{"compound": "Ac2O3", "space_group": "P-3m1", "system": "at 4 GPa", "method": "HSE06+BSE", "n(589 nm) with excitonic effects": 2.206}
{"compound": "BaPbHf2O6 (barium lead hafnium oxide)", "space_group": "Cm", "method": "HSE06+BSE", "n(589 nm) with excitonic effects": 2.229}
{"compound": "gahnite (ZnAl2O4)", "system": "biaxial ε∥ = -3%, (110) plane", "method": "HSE06+BSE", "n(589 nm) with excitonic effects": 1.820, "lab value": "unstrained ZnAl2O4 (spinel, Fd-3m): refractive index = 1.782 (at 589 nm)"}
{"compound": "cotunnite-type ZrO2", "space_group": "Pnma", "method": "HSE06+BSE", "n(589 nm) with excitonic effects": 2.474, "lab value": "ZrO2 (phase not stated): refractive index = 2.19 (average index)"}